Calculated properties

Q: What does r2SCAN give for the (0001) surface of aluminum chromium vanadium oxide AlCr2VO6 (R3) (remark: may be polar)?
A: The specific surface energy is 1.78 J m-2.

Task: estimate the r2SCAN result for the (10-10) surface of LiBa3SiTe4I3 (P6_3) (another termination).
Answer: specific surface energy 0.25 J m-2

Task: estimate the r2SCAN result for the (13-41) surface of Sr15GeO16 (R3m).
Answer: specific surface energy 0.75 J m-2

Task: estimate the r2SCAN result for the (01-15) surface of Zr2W3Re intermetallic (R-3m).
Answer: specific surface energy 3.17 J m-2

Q: What does r2SCAN give for the (001) surface of calcium scandium hafnium oxide Ca2Sc3HfO8 (Pmn2_1)?
A: The specific surface energy is 1.08 J m-2.

Q: What does r²SCAN+U give for the (100) surface of copper tin tantalum oxide Cu3Sn2Ta2O12 (Pn-3)?
A: The specific surface energy is 1.37 J m-2.

Task: estimate the r2SCAN result for the (111) surface of bismuth vanadium oxide Bi25VO40 (C2) (remark: perhaps lowered by a distortion).
Answer: specific surface energy 0.55 J m-2

Q: What does r2SCAN give for the (211) surface of calcium gallium aluminum oxide Ca2GaAlO5 (Ima2)?
A: The specific surface energy is 1.47 J m-2.

Q: What does r²SCAN+U give for the (100) surface of Mg4InV3P16O48 (P-1) (remark: may be polar)?
A: The specific surface energy is 0.70 J m-2.

Task: estimate the r²SCAN+rVV10 result for the (101) surface of NaCu2SbS4 (I-4) (remark: may be polar).
Answer: specific surface energy 0.50 J m-2

Q: What does r2SCAN give for the (511) surface of rubidium copper silicide RbCuSi2 (Fd-3m)?
A: The specific surface energy is 0.53 J m-2.

Task: estimate the r2SCAN result for the (01-12) surface of lead magnesium zirconium oxide PbMg2ZrO6 (R3).
Answer: specific surface energy 1.29 J m-2

Task: estimate the r2SCAN result for the (10-1) surface of Ba2Ca3Si2N6 (C2/m) (remark: perhaps lowered by a distortion).
Answer: specific surface energy 0.80 J m-2

Task: estimate the r²SCAN+U result for the (110) surface of Hg4Ti6Ta4O25 (P2).
Answer: specific surface energy 0.88 J m-2

Task: estimate the r2SCAN result for the (001) surface of rubidium lanthanum iridium silicide RbLaIr4Si4 (P4/mmm) (another termination).
Answer: specific surface energy 0.54 J m-2

Q: What does r2SCAN give for the (010) surface of Cu2NiIn intermetallic (Cmcm) (nonmagnetic calculation)?
A: The specific surface energy is 1.30 J m-2.

Q: What does r2SCAN give for the (20-25) surface of Y4AgGe2Si3 (R-3m)?
A: The specific surface energy is 0.99 J m-2.

Task: estimate the r²SCAN+rVV10 result for the (110) surface of Mg3Hg4Si3S13 (P-43n) (remark: perhaps lowered by a distortion).
Answer: specific surface energy 0.23 J m-2

Task: estimate the r2SCAN result for the (11-23) surface of KBeP (P63/mmc).
Answer: specific surface energy 0.58 J m-2

Q: What does r2SCAN give for the (001) surface of Cu2B2O3I2 (C2)?
A: The specific surface energy is 0.03 J m-2.

Task: estimate the r2SCAN result for the (02-21) surface of Ba2Pt3Ag8Cd6 (R-3m).
Answer: specific surface energy 0.82 J m-2

Task: estimate the r2SCAN result for the (051) surface of Hf3Pt3CuInSn2 (Imm2).
Answer: specific surface energy 1.74 J m-2

Q: What does r2SCAN give for the (211) surface of D03 TaW3?
A: The specific surface energy is 3.67 J m-2.

Q: What does r2SCAN give for the (101) surface of MnFeCo2 intermetallic (P4/mmm)?
A: The specific surface energy is 2.61 J m-2.